DFT results

## orthorhombic Al3N2P (No. 44), biaxially strained by -1.6% in the (001) plane
DFT (PBEsol) results
strain-induced change in total energy: 4.060 meV/atom
mean biaxial stress (tension positive): -3.194 GPa

## cubic AlFeNiTi (No. 216), biaxially strained by +3% in the (001) plane
EAM (force field) results
strain-induced change in total energy: 4.883 meV/atom
mean biaxial stress (tension positive): 2.014 GPa

## rhombohedral F6FeV (No. 148), +2% biaxial (0001) strain at constant perpendicular cell length
r2SCAN meta-GGA results
remark: doubtful: the reference from which the result counts may be unsound
strain-induced change in total energy: -26.59 meV/atom

## ZnS (P3m1), +2.4% biaxial strain in the (0001) plane
DFT (PBEsol) results
strain-induced change in total energy: 10.53 meV/atom
mean biaxial stress (tension positive): 3.548 GPa

## monoclinic Cl6HgPdTl2 (No. 12), strained +1.5% in shear between [001] and [010]
DFT-LDA results
strain-induced change in total energy: 0.198 meV/atom
τ: 0.174 GPa

## rhombohedral HfIn2MgO6 (No. 146), -4.5% strain along [11-20], no Poisson relaxation
r2SCAN meta-GGA results
strain-induced change in total energy: 23.51 meV/atom
σ (uniaxial, tension positive): -14.15 GPa

## orthorhombic Al4InN5 (No. 44), -3% biaxial (001) strain at constant perpendicular cell length
DFT (PBEsol) results
strain-induced change in total energy: 28.52 meV/atom
mean biaxial stress (tension positive): -14.09 GPa

## Pb2CdSn2S5 (R-3m), +1.5% biaxial strain in the (0001) plane
PET-MAD-S 1.6 (machine-learned potential) results
strain-induced change in total energy: 2.743 meV/atom
mean biaxial stress (tension positive): 1.183 GPa

## trigonal AlInMo2O8 (No. 164), biaxially strained by -0.5% in the (0001) plane
DFT (PBEsol) results
strain-induced change in total energy: 0.420 meV/atom
mean biaxial stress (tension positive): -0.842 GPa

## tetragonal Li2O (No. 136), uniaxial strain ∥ [100]: -1.5%
r2SCAN meta-GGA results
strain-induced change in total energy: 0.004 meV/atom
σ (uniaxial, tension positive): -0.186 GPa

## orthorhombic GeO4Zr (No. 65), -2.25% biaxial (010) strain at constant perpendicular cell length
TPSS results
strain-induced change in total energy: 25.99 meV/atom
mean biaxial stress (tension positive): -16.65 GPa

## hexagonal Si2Y, uniaxial strain ∥ [1-100]: +3.6%
r2SCAN meta-GGA results
remark: doubtful
strain-induced change in total energy: -8.616 meV/atom

## KAgF2 (P63/mmc), +1.5% biaxial strain in the (11-20) plane
PET-OMat-S (machine-learned potential) results
strain-induced change in total energy: 1.489 meV/atom
mean biaxial stress (tension positive): 0.925 GPa

## rhombohedral BeCd2S4Zn (No. 160), uniaxial strain ∥ [11-20]: +1.2%
PET-OMAD-S+D3(BJ) (machine-learned potential) results
strain-induced change in total energy: 0.525 meV/atom
σ (uniaxial, tension positive): 0.717 GPa

## monoclinic Al4GaInPd4 (No. 12), uniaxial strain ∥ [001]: -1%
CHGNet 0.3.0 (machine-learned potential) results
remark: doubtful: it relaxed to a cell whose proportions differ from the given one's by over 8%
strain-induced change in total energy: 0.648 meV/atom
σ (uniaxial, tension positive): -0.086 GPa

## half-Heusler LiPZn, biaxially strained by -1% in the (111) plane
SevenNet-l3i5 (machine-learned potential) results
strain-induced change in total energy: 1.476 meV/atom
mean biaxial stress (tension positive): -1.513 GPa

## tetragonal GeSi4Sn (No. 119), strained +2.4% in shear between [110] and [001]
GAM results
strain-induced change in total energy: 2.745 meV/atom
τ: 1.592 GPa

## CsCl-type CoSi (No. 221), strained +2.25% in shear between [001] and [110]
PET-OMat-S (machine-learned potential) results
strain-induced change in total energy: 1.359 meV/atom
τ: 1.804 GPa

## AlSnTe3 (P-31m), +2% biaxial strain in the (0001) plane
r2SCAN+rVV10 results
strain-induced change in total energy: 8.542 meV/atom
mean biaxial stress (tension positive): 2.042 GPa

## InAl3N4 (R3m), +3.6% biaxial strain in the (0001) plane
DFT (PBEsol) results
strain-induced change in total energy: 34.21 meV/atom
mean biaxial stress (tension positive): 12.55 GPa

## tetragonal CdHgS2 (No. 122), biaxially strained by +0.5% in the (100) plane
r2SCAN meta-GGA results
strain-induced change in total energy: 0.170 meV/atom
mean biaxial stress (tension positive): 0.210 GPa

## tetragonal AgGaSe4Zn2 (No. 121), +2.4% strain along [110], no Poisson relaxation
r2SCAN meta-GGA results
strain-induced change in total energy: 4.221 meV/atom
σ (uniaxial, tension positive): 2.319 GPa

## orthorhombic CSi2Sn (No. 42), +3% biaxial (010) strain at constant perpendicular cell length
DFT (PBEsol) results
strain-induced change in total energy: 23.17 meV/atom
mean biaxial stress (tension positive): 6.333 GPa

## monoclinic Ga2MgSe2Te2 (No. 5), biaxially strained by +2% in the (100) plane
DFT (PBEsol) results
strain-induced change in total energy: 3.239 meV/atom
mean biaxial stress (tension positive): 0.888 GPa

## gamma-N5P3 (No. 44), uniaxial strain ∥ [100]: -3%
PET-MAD-S 1.6 (machine-learned potential) results
strain-induced change in total energy: 23.35 meV/atom
σ (uniaxial, tension positive): -27.43 GPa

## orthorhombic As2B4PSb (No. 25), +1% biaxial (100) strain at constant perpendicular cell length
r2SCAN meta-GGA results
strain-induced change in total energy: 3.087 meV/atom
mean biaxial stress (tension positive): 3.513 GPa

## monoclinic SSe3Zn4 (No. 8), biaxially strained by -1% in the (001) plane
DFT (PBEsol) results
strain-induced change in total energy: 1.395 meV/atom
mean biaxial stress (tension positive): -1.046 GPa

## tetragonal InRu2Y3 (No. 123), biaxially strained by -2% in the (110) plane
SevenNet-l3i5 (machine-learned potential) results
strain-induced change in total energy: 4.018 meV/atom
mean biaxial stress (tension positive): -1.476 GPa

## 6H-CSi (No. 186), biaxially strained by +3% in the (11-20) plane
DFT (PBEsol) results
strain-induced change in total energy: 30.56 meV/atom
mean biaxial stress (tension positive): 15.12 GPa

## Sn2CN4 (Aea2), +1.2% uniaxial strain along [001]
r2SCAN meta-GGA results
strain-induced change in total energy: 0.740 meV/atom
σ (uniaxial, tension positive): 1.035 GPa

## trigonal As4CaMg5 (No. 164), biaxially strained by -4.5% in the (10-10) plane
DFT (PBEsol) results
strain-induced change in total energy: 29.75 meV/atom
mean biaxial stress (tension positive): -5.114 GPa

## zinc-blende CdTe (F-43m), +3% uniaxial strain along [001], other dimensions held
DFT-LDA results
strain-induced change in total energy: 5.530 meV/atom
σ (uniaxial, tension positive): 1.740 GPa